Simulation summary

A surface Ir atom (bonded to O and 9 Ir, and to Zr of the adsorbate; 1.3 Å below the adsorbate-free surface's top heavy atom) beside intact adsorbed Zr(NMe2)4 on Ir(111) slab with a p(2×2) array of O adatoms in threefold fcc positions (¼ monolayer) (areal coverage of 0.98 per square nanometer) was studied in r²SCAN+rVV10, where its length of the Ir–O bond equals 2.11 angstrom, its min. Ir-Ir bond distance equals 2.61 angstrom, its maximum bond distance r_max(Ir–Ir) equals 2.83 angstrom and its r(Ir_surf–Zr_ads) equals 2.79 angstrom.